Calculated properties

polar orthorhombic (Pca21) Hf0.75Zr0.25O2 with Mg on 3.12% of the cation sites and compensating vacancies on 1.56% of the O sites, zero stress, single Hf23Zr8MgO63 SQS cell, homogeneous polarization switching with polar and spacer layers interchanged | LDA (remark: not checked against measurements) | relative energy of the reversed state (initial state = 0, dopants not redistributed) 21.6 meV per formula unit | ferroelectric polarization Ps along c, half of the total reversal 2P_s 53.1 μC cm⁻²